Q: What does DFT-LDA give for Ag3BrI2 in Imm2, #44?
A: The electron band mass is 0.16 m0.

Task: estimate the r2SCAN+D3(BJ)-ATM result for C4H20Cl6Ir2O6 in P-1, #2 (under biaxial strain of -1.6% in the (001) plane) (remark: doubtful).
Answer: electron band mass 4.14 m0

Q: What does GGA-PBEsol give for Ti2ZrBa3O9 in Pmm2, #25 (under biaxial strain of +2% in the (010) plane)?
A: The electron band mass is 0.76 m0.

Task: estimate the DFT-LDA result for α-B2O3 in P3121.
Answer: electron band mass 1.64 m0

Task: estimate the rVV10 result for C3H3BrN2S3 in P21/m (-1% biaxial strain in the (001) plane) (remark: doubtful).
Answer: electron band mass 3.66 m0

Q: What does GGA-PBEsol give for C8O4S2 in Pnnm, #58 (remark: doubtful)?
A: The electron band mass is 2.91 m0.

Task: estimate the GLLB-SC result for GaLiK2F6 in Fm-3m, #225 (at 2.5 gigapascals).
Answer: electron band mass 0.86 m0

Q: What does GLLB-SC give for CsO2Cl in Cmcm, #63 (under biaxial strain of -3% in the (100) plane) (remark: doubtful: the differences between the cells may be largely numerical noise or rounding)?
A: The electron band mass is 0.97 m0.